Calculated properties

DFT-PBEsol run on rhombohedral Ge2C3 (No. 160) finished: density = 5.455 g/cm³, mean distance to the nearest neighbour = 1.798 Å, lattice constant a = 2.885 Å, lattice constant c = 45.93 Å, mean distance from the Ge site to its first shell of neighbours = 1.907 Å
PBE+U run on CsScMn2F10 (Pmma) finished: formation energy = -3.17 eV per atom